Simulation summary

Hf3Os3BeSi2 (P-62m), species: Cu by r2SCAN -> negative of the reaction energy with solid Cu 0 eV per Cu atom, weight gain in the first step of copper uptake 0.0 %